DFT results

Within MACE-MPA-0 (machine-learned potential), KMgYN₂ (P4̄m2) is found to have a formation energy of -0.62 eV per atom.